Simulation summary

formula & symmetry & case & method & result \\
\hline
MoNI & P-6m2 & at 1.5 GPa & DFT (LDA) & mean atomic volume 15 Å^3/atom \\
Mo4As3P & C2 & +0.5% biaxial strain in the (100) plane & DFT (LDA) & lattice constant a 4.622 angstrom; length of lattice vector b 11.40 angstrom; cell parameter along the c axis 4.658 angstrom; mass density 8.651 g cm⁻³; average nearest-neighbor distance ⟨dNN⟩ 2.477 angstrom; shortest Mo nearest-neighbour distance 2.458 angstrom \\
W3Mo2Si10 & C2/m & +0.5% uniaxial strain along [001] & DFT-PBEsol & density of electronic states g(E) within roughly 0.4 eV on either side of the Fermi level 0.124 states/eV per atom; strain energy 0.397 meV atom⁻¹; stress along the uniaxial loading direction (positive for tension) 2.081 GPa \\
W2Ge3C5 & I-4m2 & - & DFT-PBEsol & density of electronic states g(E) within roughly 0.2 eV on either side of the Fermi level 0.357 states/eV per atom \\